Computed values

Q: What does optB86b-vdW give for V2Sn2S7Se [P3m1] (keeping the Nb2Sn2S7Se lattice)?
A: The calculated Eg is 0.00 eV.

Q: What does r²SCAN give for MnAlPb [P4/nmm]?
A: The calculated Eg is 0.00 eV.